DFT results

Sr2NbTiO6 in P4/mmm, (100) biaxial strain, ε = +4.5%; rev-vdW-DF2; average DOS within approximately ±0.2 eV of the Fermi level: 0.224 states/eV per atom; E(ε) − E(0): 54.72 meV per atom; average of the two in-plane principal stresses (tension taken as positive): 13.78 GPa
MgNbC2 in P4/mmm; DFT (PBE); volume: 11.4 Å3/atom
ordered Sn0.5Ge0.5O2 in Cmmm, +1.5% uniaxial deformation along [010], cell otherwise fixed; rigid-ion Morse (force field) (remark: without LO-TO splitting); highest optical phonon frequency at Γ: 896 cm-1
InSc2AlN4 in P-4m2, -2.25% uniaxial deformation along [100]; GW (G0W0@PBE); theoretical bandgap energy: 2.44 eV
BiAgO2 in R-3m; DFT (PBEsol); frequency of the lowest Γ-point optical mode (negative values denote imaginary frequencies): 47.42 cm-1; average ε∞: 6.659; direction-averaged n(0): 2.581; optical birefringence (extraordinary minus ordinary): -0.307
FeMnCdPb in P4mm; WC; net magnetic moment μ: 1.49 μB/atom
BaSnSe2Te, sheet; rev-vdW-DF2 (remark: doubtful); work function φ: 5.77 eV
GdYN2 in P-6m2, under 10 GPa; DFT (PBEsol); frequency of the lowest Γ-point optical mode (negative values denote imaginary frequencies): -83.87 cm-1
CsVMo2O8 in P-3m1; PBE0; maximum local spin moment: 1.732 μB
ordered Ga1.5Al0.5O3 in R3, (0001) biaxial strain, ε = -1.5%; DFT (PBE); hole effective mass mh* harmonically averaged over directions: 1.404 m₀; E(ε) − E(0): 6.772 meV per atom; average of the two in-plane principal stresses (tension taken as positive): -7.217 GPa
In2Ga3P2As3 in Cm, +1% biaxial strain in the (010) plane; DFT (PBEsol); cell length a: 13.57 Å; length of lattice vector b: 4.033 Å; lattice parameter c: 10.05 Å; ρ: 5.026 g cm⁻³; average distance from each atom to its closest neighbor: 2.447 Å; shortest In nearest-neighbour distance: 2.541 Å
ordered Cd0.2Zn0.8Se in I-4m2, -3% uniaxial deformation along [001], cell otherwise fixed; DFT (PBE); E(ε) − E(0): 5.814 meV per atom; applied uniaxial stress (σ > 0 for tension): -2.360 GPa
InGa2N3 in Cm, -3% uniaxial deformation along [010], cell otherwise fixed; HSE06@PBE; theoretical bandgap energy: 1.78 eV
GeSi2N4 in Cc, -3% uniaxial deformation along [001]; PBE+D3(BJ) (remark: doubtful); hole effective mass mh* harmonically averaged over directions: 1.208 m₀
Ga3AlN2As2 in P3m1, under 10 GPa; r2SCAN+D3(BJ); average DOS within approximately ±0.2 eV of the Fermi level: 0.111 states/eV per atom
cubic double perovskite barium yttrium ruthenate; DFT (PBE); net magnetic moment μ: 0.30 μB/atom
AuMnC2O6 in R-3; DFT-LDA; average DOS within approximately ±0.2 eV of the Fermi level: 0.402 states/eV per atom; spin polarisation near the Fermi level: 99.98 %; maximum local spin moment: 3.641 μB
K2Li3GaO4 in P21/c, (001) biaxial strain, ε = -0.8%; HSE06@PBE; theoretical bandgap energy: 5.16 eV
Mo2CoS4 in C2/m, (010) biaxial strain, ε = -2.25%; DFT (PBE); maximum first-shell Mo–neighbour separation r_max: 2.923 Å; strain along the (010) plane normal: 1.565 %
Ba3Hf2SnO9 in Pmmm, lattice parameters set to Ba3Ti2SnO9 values; vdW-DF2 (remark: doubtful); hole effective mass mh* harmonically averaged over directions: 1.305 m₀
V2Mn2AlB3 in P63/mmc; DFT (PBE); ΔHf: -0.32 eV atom⁻¹
TlAsGe2N4 in I-4, at 4 GPa; DFT (PBEsol); cell length a: 5.174 Å; lattice parameter c: 7.945 Å; ρ: 7.503 g cm⁻³; average distance from each atom to its closest neighbor: 1.984 Å
Zn3InGaO6 in R3m, under 3 GPa; DFT (PBEsol); change in cell volume: -1.782 %
W2Mo in Fmmm, -1.5% uniaxial deformation along [100]; DFT (PBEsol); average DOS within approximately ±0.2 eV of the Fermi level: 0.529 states/eV per atom